Calculated properties

PET-OMat-S (machine-learned potential) predicts that Co2NiAl (Fm-3m) (+0.8% uniaxial strain along [111]) has an E(ε) − E(0) of 0.787 meV atom⁻¹ and a σ (uniaxial, tension positive) of 2.775 GPa.